Calculated properties

| Compound | Space group | System | Method | Remark | Result |
|---|---|---|---|---|---|
| Nb₅P₆ | P6₃/mcm | -0.75% (0001) biaxial strain | DFT-PBEsol | - | density of states within about 0.4 eV of the Fermi level 0.453 states/eV per atom; energy relative to the unstrained cell 1.447 meV/atom; mean in-plane stress, positive in tension -1.726 GPa |
| CdSnO₃ (cadmium metastannate) | C2/m | under biaxial strain of -3% in the (001) plane, other dimensions fixed | DFT-r2SCAN | doubtful | hole mass (harmonic mean over directions) 4.346 m_e; energy relative to the unstrained cell 22.04 meV/atom |